Calculated properties

Calculations on Al3InZn4Ba2 in P-4m2, #115 with r2SCAN yield a ħω_p of 5.24 eV, a √⟨v_F²⟩ of 7.57 ×10⁵ m/s, a ρ0λ product of 14.1 ×10⁻¹⁶ Ω m², a minimum plasma frequency of 4.68 eV, an ωp,max of 5.50 eV and a resistivity–mean free path product along the best axis of 12.6 ×10⁻¹⁶ Ω m².

With r2SCAN, we obtain for ZnMgBa in C2/m, #12 a ħω_p of 3.27 eV, a √⟨v_F²⟩ of 3.91 ×10⁵ m/s, a ρ0λ product of 19.7 ×10⁻¹⁶ Ω m², a minimum plasma frequency of 2.41 eV, an ωp,max of 4.00 eV and a resistivity–mean free path product along the best axis of 13.5 ×10⁻¹⁶ Ω m².